At the SCAN+rVV10 level, the (100) surface of In2GaP2Sb (space group I-4m2) (4.2 Å film) (remark: doubtful: it includes the strain energy of another functional's geometry) shows a γ_surf of 0.56 J m-2. At the r2SCAN level, the (100) surface of Ti2Co2Cu (space group P4/mbm) (13.3 Å film) shows a γ_surf of 2.35 J m-2. At the PET-MAD-S 1.6 (machine-learned potential) level, the (100) surface of TaIr2Cu (space group I4/mmm) (4.0 Å film) shows a γ_surf of 2.73 J m-2. At the MACE-MPA-0 (machine-learned potential) level, the (11-20) surface of In2S3 (space group R-3c) (13.1 Å film) shows a γ_surf of 0.40 J m-2. At the MACE-MPA-0 (machine-learned potential) level, the (101) surface of Ga2SnBi2 (space group I4/mmm) (11.2 Å film) shows a γ_surf of 0.31 J m-2. At the HSE06 level, the (100) surface of CaRu2C2 (space group I4/mmm) (3.8 Å film) (remark: doubtful: it includes the strain energy of another functional's geometry) shows a γ_surf of 1.40 J m-2. According to r2SCAN, the (001) surface of CaIrIn2 (space group Cmcm) (8.0 Å film) has a γ_surf of 1.02 J m-2. At the HSE06 level, the (110) surface of Sc6S5 (space group C2/m) (10.3 Å film) (remark: doubtful: it includes the strain energy of another functional's geometry) shows a γ_surf of 1.15 J m-2. At the PBEsol level, the (010) surface of PtNi2 (space group C2/m) (3.7 Å film) shows a γ_surf of 2.45 J m-2. According to PBEsol, the (001) surface of Pd4Te (space group P-421c) (5.7 Å film) has a γ_surf of 1.31 J m-2. According to PBEsol, the (11-20) surface of In4PSb3 (space group R3m) (11.2 Å film) has a γ_surf of 0.42 J m-2. According to r2SCAN, the (110) surface of TiVO4 (space group Pmma) (6.6 Å film) has a γ_surf of 1.12 J m-2. At the PBEsol+D3(BJ)+U+SOC level, the (001) surface of ErAgTe2 (space group P-421m) (9.4 Å film) (remark: doubtful: it includes the strain energy of another functional's geometry) shows a γ_surf of 0.68 J m-2. According to LDA, the (100) surface of CaMnNiP2 (space group I-4m2) (5.7 Å film) has a γ_surf of 1.88 J m-2. At the PET-OMat-S (machine-learned potential) level, the (010) surface of Pb4SnS4Se (space group Cm) (8.4 Å film) shows a γ_surf of 0.20 J m-2. According to BEEF-vdW, the (001) surface of Y2PbTe4 (space group C2/m) (20.4 Å film) (remark: doubtful: it includes the strain energy of another functional's geometry) has a γ_surf of 0.68 J m-2. At the r2SCAN level, the (110) surface of Au4Al3 (space group I4/mmm) (9.8 Å film) shows a γ_surf of 0.68 J m-2. At the r²SCAN+rVV10 level, the (10-10) surface of MgSc2N (space group P63/mmc) (11.1 Å film) shows a γ_surf of 1.61 J m-2. At the HSE06 level, the (101) surface of PdAgSn4 (space group P4/mmm) (7.6 Å film) (remark: doubtful: it includes the strain energy of another functional's geometry) shows a γ_surf of 0.46 J m-2. According to r²SCAN+SOC, the (110) surface of Ca3Y (space group P4/nmm) (8.0 Å film) (remark: doubtful: it includes the strain energy of another functional's geometry) has a γ_surf of 0.59 J m-2. At the PBEsol level, the (100) surface of LiZnPO4 (space group I-4) (7.1 Å film) shows a γ_surf of 0.65 J m-2. At the GAM level, the (100) surface of CaAl2Te4 (space group P4/nbm) (12.0 Å film) shows a γ_surf of 0.11 J m-2. At the HSE06 level, the (10-10) surface of Ni5Si (space group P-62m) (3.7 Å film) (remark: doubtful: it includes the strain energy of another functional's geometry) shows a γ_surf of 1.41 J m-2. According to r2SCAN, the (100) surface of Hf2Ge (space group I4/mcm) (9.8 Å film) has a γ_surf of 2.59 J m-2.